Computed values

Formula & Case & Method & Remark & E$_{TS}$ − E(separated reactants) [eV] & Transition-state energy relative to the adsorbed state [eV] & Increase in TS energy caused by the inhibitor, relative to the uninhibited surface, each at its best site [eV] & Adsorbed-product state energy with respect to the isolated reactants [eV] & net reaction energy with reactants and products at infinite separation [eV] \\
\hline
amorphous HfO2 with 6.7 OH per nm² & reaction O-H* + ZnEt2 → O-ZnEt* + C2H6 (ZnEt2 = diethylzinc) at a full inhibitor layer of butanethiol (bound by BuSH + OH* → C4H9S* + H2O; 3.3 per nm²), 1.19 nm² cell & HSE06-D3(BJ)//r2SCAN+rVV10 & not checked against measurements; one patch of a glass that a learned potential made & -0.21 & 0.46 & 0.24 & -1.67 & -1.52 \\